compound; space group; case; theory; remark; result
α-alumina; -; Ta_{i} center, charge 0, spin 1/2, about C1 symmetry, nucleus: O with 4 Al at 1.85 to 2.09 Å, 3.16 Å from the atom with the most spin; DFT-HSE06; -; spin-up minus spin-down p occupation in the atom's PAW sphere 0.009 electrons
β-Si3N4(0001) with 6.0 F and 6.0 NH per nm²; -; one impact of a neutral 50 eV Ar atom, incident along the normal, aimed at a point 0.1 Å from the highest Si atom, on a line that passes 0.93 Å from F 1.1 Å above the top and 0.10 Å from Si 0.1 Å below the top, slab at 0 K; RPBE on r2SCAN geometries; "not checked against measurements; one trajectory, not a mean"; net energy change of the relaxed slab plus any departed species at rest, relative to the pristine slab and the free projectile 3.79 eV
hydroxylated monoclinic HfO2(001), with 7.6 bridging OH per nm²; -; "band of the Hf-Cl stretch of Cl bonded to Hf (the higher in wavenumber of 2 such; one mode per cell) at the reacting site before the step O-H* + O-HfCl3* → (O)2HfCl2* + HCl (earlier: HfCl4 binds at O-H and loses Cl as HCl; one surface proton had also moved), 1.1 nm² cell"; rev-vdW-DF2; not checked against measurements; infrared intensity per cell for polarization perpendicular to the surface 30 km/mol
dissociation of adsorbed RhF3 into adsorbed RhF2 and F on Al/Rh-terminated RhAl(110) with 3.0 preadsorbed Cl atoms per nm²; -; supercell area of 1.01 nm²; rev-vdW-DF2; "the saddle has no imaginary mode on a rigid slab; the saddle is mainly another motion than the bond's breaking; further bonds break past the saddle"; "d(Rh–F) at the transition state for the bond being cleaved 3.94 Å; net Bader charge of the adsorbate at the transition state -2.25 e; ΔZPE‡ (forward) -0.04 eV"
zinc selenide; -; (H_{i} + Cl_{Se}) complex, charge 0, C2v symmetry, local vibrational mode: the 3rd highest of 4, a bend or wag of H across its bonds to Zn and Zn; DFT-r2SCAN; -; "harmonic vibrational frequency 616 cm⁻¹; harmonic vibrational frequency (64-site supercell, single k-point) 616 cm⁻¹; wavenumber ν̃ in the harmonic approximation for ²H on the defect's H site 440 cm⁻¹"
Ir(hfac)(CO)2* → Ir(CO)2* + hfac* on the Ir(100) surface; -; hfac: hexafluoroacetylacetonate; rev-vdW-DF2; "the barrier may be too low, as DFT didn't follow the whole path; it probably has a faster way to split"; "d(Ir–C) at the transition state for the bond being cleaved 3.18 Å; absolute value of the transition-state imaginary frequency, frozen slab 25 cm⁻¹; net Bader charge of the adsorbate at the transition state -1.05 e; ΔZPE‡ (forward) -0.02 eV"
strontium fluoride; Fm-3m; fluorite phase, (001)[100] shear deformation with the remaining strain components free to relax; DFT-r2SCAN; "past the first instability in r2SCAN; on a coarse k-mesh that may miss the band edges"; Eg at σ_max(r2SCAN) 6.61 eV
gaseous PCl2(NiPr2); -; name: dichloro(diisopropylamino)phosphine; ωB97M-V without VV10//ωB97X-D3(BJ); -; net dipole moment 3.58 D
4H-silicon carbide; P6_3mc; (Cl_{C} + Be_{Si}) complex, 4H polytype, charge +1, on the C site with 4 Si at 1.89 Å and the Si site with 4 C at 1.89 to 1.90 Å, atom: C with 1 Be at 1.80 Å and 3 Si at 1.85 Å, 1.8 Å from the defect; r2SCAN ΔSCF; such values missed their lab check; "C 1s BE shift referenced to the same crystallographic site in the pristine host -0.49 eV; C 1s core-level binding energy shift relative to the average over C sites in the perfect crystal -0.47 eV; initial-state term of ΔEB(C 1s) (defective minus perfect crystal, same site) -0.50 eV; final-state relaxation contribution to the C 1s BE shift from the perfect-lattice value at the same site 0.01 eV"
A-type lanthanum oxide; -; (O_{i} + Si_{La}) complex, charge 0, spin 1/2, about C1 symmetry, nucleus: O with 1 Si at 1.65 Å and 3 La at 2.59 to 3.15 Å, part of the defect, 2.2 Å from the atom with the most spin; DFT-HSE06; this charge is never the stable one; "oxygen-17 hyperfine interaction tensor eigenvalue closest to zero -2.93 MHz; intermediate-magnitude principal value of the ¹⁷O hyperfine tensor -4.36 MHz; oxygen-17 hyperfine interaction tensor eigenvalue farthest from zero -203 MHz; core-polarization contribution to the ¹⁷O isotropic hyperfine coupling constant 56.4 MHz"
ZnO (110) slab, free-standing, with 10 cation monolayers, taken from bulk zinc blende (F-43m) ZnO; -; indexing cell 4.5 × 4.5 × 4.5 Å, surface cell 2×2, HF coverage per face: 3 per 58 Å²; r2SCAN+rVV10; "not checked against measurements; sensitive to the arrangement of H"; "magnitude of the vacuum potential step across the slab 0.01 eV; ionization energy shift with respect to the bare film (referenced to the bulk band edge, average of both faces) 0.29 eV"
one O2 molecule on suspended single-layer hexagonal BN containing a triangular four-atom vacancy, one N and its three neighbours removed, with 6 edge atoms each passivated by a single H; -; -; transition-state theory on r2SCAN+rVV10; "not checked against measurements; rough, by a factor of ten or more; no tunnelling"; "per-pore rate of crossing the membrane barrier as log₁₀(r/s⁻¹), from the free gas at 25 °C and 1 bar -9.9; log10(A/s⁻¹) for barrier crossing through the sheet, per pore, from the gas at 1 bar and 25 °C 4.1; per-pore rate of crossing the membrane barrier as log₁₀(r/s⁻¹), from the free gas at 400 °C and 1 bar -1.6; log10(A/s⁻¹) for barrier crossing through the sheet, per pore, from the gas at 1 bar and 400 °C 4.7"
SiO2 (amorphous, surface OH: 4.1 nm⁻²); -; "band of the antisymmetric C-H stretch of CH3 bonded to N (the 3rd highest in wavenumber of 3 such; one mode per cell) at the reacting site before the step O-H* + (O)2Hf(NEtMe)2* → (O)3Hf(NEtMe)* + HNEtMe (earlier: Hf(NEtMe)4 binds at O-H and loses NEtMe as HNEtMe, then the grafted group loses NEtMe as HNEtMe to another O-H), 1.5 nm² surface cell"; rev-vdW-DF2; one small patch, and a learned potential made the glass; average length of the stretching bonds 1.109 Å
reaction Al(C2H5)Br* → AlBr* + C2H5* on Al-terminated D0₂₃-ZrAl3(110); -; -; rev-vdW-DF2; this method puts whole depositions too far uphill; ΔE of reaction with adsorbates at infinite separation 0.40 eV
wurtzite-structure Al0.67Sc0.33N containing 4.17 at.% calcium and 4.17 at.% hafnium relative to total cations; -; σ = 0, single SQS configuration, Al28Sc16Hf2Ca2N48; DFT-HSE06; -; "static relative permittivity εr normal to c at constant strain 9.58; static dielectric constant parallel to c at constant strain, ε∥^S 13.36"
trinickel silicide; Pm-3m; Cd dissolved, chemical potentials bounded by the elemental phases or spontaneous vacancy formation, competing compounds not considered; PBEsol on r2SCAN geometries; not checked against measurements; "equilibrium interstitial diffusion activation energy Q in the Ni-rich limit, measured from its lowest-energy site 6.36 eV; equilibrium interstitial diffusion activation energy Q in the Si-rich limit, measured from its lowest-energy site 5.85 eV"
reaction Ru(CH2CHCH2)2(cod)* + H* → Ru(CH2CHCH2)(cod)* + CH3CHCH2* on Ru(0001) precovered with 10.1 H per nm²; -; 1.59 nm² cell, cod: 1,5-cyclooctadiene; RPBE//rev-vdW-DF2; "the search may have missed a lower arrangement of the layer; only an estimate, as no saddle converged; the clean surface's cell may differ in width"; coverage-induced shift of the transition-state energy from its clean-surface value, both relative to the gas phase 0.30 eV
reaction NiCp(NO)(g) → Ni(s) + 5/2 C2H2(g) + NO(g); -; -; optB88-vdW//rev-vdW-DF2; this method missed its lab check, putting depositions too far uphill; "ZPE-uncorrected reaction energy (electronic energies only) 6.05 eV; reaction free energy ΔG(T = 200 °C, pi = 1 bar for each gas) 3.78 eV; reaction free energy ΔG(T = 300 °C, pi = 1 bar for each gas) 3.36 eV; reaction free energy ΔG(T = 400 °C, pi = 1 bar for each gas) 2.94 eV"
amorphous InZnO_x (In/Zn = 1/5); -; "O atom (bonded to 4 Zn; 3.02 Å from the defect) at an O vacancy (charge +2; the missing O was bonded to 2 In and 2 Zn; nearest metals Zn at 2.3 Å, Zn at 2.4 Å, In at 2.4 Å, In at 2.7 Å and Zn at 2.9 Å)"; LAK on r2SCAN geometries; "such values missed their lab check; a learned potential made the glass"; ¹⁷O quadrupole coupling C_Q (eQV_zz/h) 5.08 MHz
all-amorphous Al2O3-on-InGaZn4O7 stack; -; "O atom (bonded to 2 Zn at 1.97 to 2.09 Å and 1 In at 2.18 Å; 3.8 Å from the defect's centre; 6.9 Å into the amorphous InGaZn4O7 from the interface) at N on O's site with added H (charge 0; 6.8 Å into the amorphous InGaZn4O7 from the interface) in a stack"; PBEsol ΔSCF on HSE06 geometries; "atoms' shifts narrowly missed their lab check; one small model of the interface; includes a wider rearrangement of the stack"; "ΔBE (O 1s, same atom, with defect minus without) -0.04 eV; O 1s ΔBE, initial-state part (with defect minus without, same atom) 0.07 eV; core-hole screening contribution to the O 1s shift with respect to the same atom in the absence of the defect -0.11 eV"
amorphous InZnO_x (In/Zn = 2/1); -; "O atom (bonded to 3 In; 3.13 Å from the defect) at an O vacancy with one H 3.1 Å away (charge -1; as H on metal; the missing O was bonded to 3 In; the metals nearest to the vacant site are In at 1.5 Å, In at 2.1 Å, In at 2.4 Å, Zn at 2.4 Å and In at 3.6 Å)"; DFT-r2SCAN; "not checked against measurements; a learned potential made the glass; it may ionize in a larger cell; metals trap two of the electrons, and in HSE06 such forms are almost never as stable as charge +1; includes a lasting rearrangement of the glass; without the cell's charged background, about 0.2 eV higher per unit of positive charge; with the core hole its sign may differ"; "O 1s binding energy shift in the initial-state approximation, relative to the O mean in the pristine film -0.03 eV; O 1s BE shift (initial state only, same atom, defective minus pristine) 0.37 eV"
InGaZnO4 quenched into the amorphous state at 3 K ps⁻¹; -; "Ga atom (bonded to 4 O; to 5 O without the defect; 2.41 Å from the defect) at interstitial H (charge +1; as a hydroxyl; nearest metals Ga at 2.4 Å, Zn at 2.5 Å, In at 2.6 Å, In at 3.1 Å and Zn at 3.1 Å)"; LAK on r2SCAN geometries; "such values missed their lab check; a learned potential made the glass"; ⁷¹Ga C_Q 25.6 MHz
aqueous cleavage of the Si-O bond of Si(SiH3)3-OH (a cluster model of silicon) by acid hydrolysis with H3O⁺; -; extra explicit waters: 3, etchant: 1 M, mechanism: associative; ωB97M-V/C-PCM//B3LYP-D4; "this method missed its lab check; no saddle was found, so a constrained structure stands in for it; probably too high, as the hydronium must stay beside the bond"; Gibbs energy at 25 °C of the second transition state, where the silicon–oxygen bond breaks, referenced to infinitely separated reactants 68.3 kJ mol⁻¹
5 Ti(CH3CH(CH3)O)4(g) + 6 Si2Cl6(g) → Ti5Si3(s) + 9 SiCl4(g) + 20 CH3C(CH3)O(g) + 10 H2(g); -; -; r2SCAN+rVV10//rev-vdW-DF2; this method missed its lab check, putting depositions too far uphill; "ZPE-uncorrected reaction energy (electronic energies only) 31.66 eV; reaction free energy ΔG(T = 200 °C, pi = 1 bar for each gas) 7.77 eV; reaction free energy ΔG(T = 300 °C, pi = 1 bar for each gas) 3.57 eV; reaction free energy ΔG(T = 400 °C, pi = 1 bar for each gas) -0.61 eV"
m-zirconia; -; Ru_{Zr} center, charge -1, spin 1/2, about C1 symmetry, nucleus: O with 1 Ru at 1.99 Å and 2 Zr at 2.02 to 2.14 Å, 1.99 Å from the atom with the most spin; DFT-HSE06; -; "oxygen-17 hyperfine interaction tensor eigenvalue closest to zero 4.51 MHz; intermediate-magnitude principal value of the ¹⁷O hyperfine tensor 7.91 MHz; oxygen-17 hyperfine interaction tensor eigenvalue farthest from zero -12.9 MHz; core-polarization contribution to the ¹⁷O isotropic hyperfine coupling constant 3.23 MHz"
germanium (100)-(2×1) with a single hydrogen on each dimer atom, after adsorbing 3.1 HCl per square nanometre; -; 1.28 nm² supercell; r2SCAN+rVV10; a rebuilt layer, which a real surface needn't reach; N_broken (back bonds, per cell) 5
amorphous oxide with a metal composition of In:Ga:Zn = 1:1:4; -; "Ga atom (bonded to 4 O; 3.65 Å from the defect) at an O vacancy holding one H (charge -1; as H on metal; the missing O was bonded to 1 Ga and 2 Zn; nearest metals Ga at 1.6 Å, Zn at 1.7 Å, Zn at 2.3 Å, Zn at 3.1 Å and Zn at 3.2 Å)"; HSE06 on r2SCAN geometries; "such values missed their lab check; a learned potential made the glass; metals trap two of the electrons, and in HSE06 such forms are almost never as stable as charge +1"; ⁷¹Ga C_Q -17.3 MHz
gaseous SnMe2Br2; -; name: dibromodimethyltin; binary-encounter-Bethe (BEB) theory on G0W0 levels//ωB97X-D3(BJ); not checked against measurements; "total ionisation cross section σ_ion for 100 eV electrons 17.7 Å²; total ionisation cross section σ_ion for 200 eV electrons 13.2 Å²; total ionisation cross section σ_ion for 500 eV electrons 7.42 Å²; total ionisation cross section σ_ion for 1000 eV electrons 4.41 Å²"
F⁻-induced scission of the Ti–O bond of TiF3-OSi(OH)3 (a model cluster for Ti silicate) in water; -; 3 added explicit waters, c(etchant) = 1 mol/L, via initial addition of the new group to the metal; ωB97M-V/SMD//B3LYP-D4; "this method missed its lab check; includes the metal's uptake of water; the metal may hold too few waters; forms with a further bridge, which can be much lower, were left out"; "Gibbs free energy of the reactant complex relative to the separated reactants at 25 °C -57.0 kJ mol⁻¹; G(TS1) − ΣG(isolated reactants) at 25 °C (Ti–F bond formation and 2 H transfers) -18.6 kJ mol⁻¹; ΔG of the intermediate vs. separated reactants (bond intact, new ligand other than H2O on the metal, 25 °C) -59.9 kJ mol⁻¹; product-complex free energy at 25 °C, referenced to the free reactants -64.7 kJ mol⁻¹"
vacant O site near the interface of (001)-oriented monoclinic ZrO2 on amorphous SiO2; -; 1.9 Å into the amorphous SiO2 from interface 2, at a site bonded to 2 Si, Fermi level at the VBM of monoclinic ZrO2, against O2 molecules; DFT-r2SCAN; "one site in one model; not converged with the cell's size; not checked against measurements"; defect formation energy in charge state +2 1.41 eV
bare Mo(110); -; "N atom (bonded to 2 H and C, and to Mo of the surface; donating an H bond to O) of intact adsorbed (3-aminopropyl)triethoxysilane, coverage 0.65 per nm²"; PBEsol ΔSCF on r2SCAN+rVV10 geometries; its lab check passed, but had no case like this; N 1s binding energy (referenced to the Fermi level, calibrated to one measured line) 400.11 eV
Mn-doped SiGe (F-43m, 7.3×10²⁰ cm⁻³, 3.12% of Ge sites substituted); -; neutral dopants arranged periodically in an ordered alloy, fixed undoped r2SCAN cell, without spin-orbit interaction; HSE06 on r2SCAN geometries; "not checked against measurements; one dopant per cell can't show mixed charge states"; number of free carriers per dopant atom in the host bands 0.00